compound & space group & case & method & remark & result \\
\hline
orthorhombic KScHf$_{2}$O$_{6}$ & Amm2, no. 38 & - & DFT-PBE & - & E$_{f}$ -3.14 eV/atom \\
L11 CuPt & R-3m & - & DFT (LDA) & - & Fermi velocity averaged over the Fermi surface 7.570 10⁵ m/s \\
trigonal MnCl$_{2}$ & P-3m1, no. 164 & - & HSEsol & not the ground state & calculated bandgap energy 4.50 eV \\
monoclinic CsKGe$_{2}$Br$_{6}$ & Pm, no. 6 & -2% uniaxial strain parallel to [100] & DFT (r2SCAN) & - & calculated minimum direct band gap 3.536 eV \\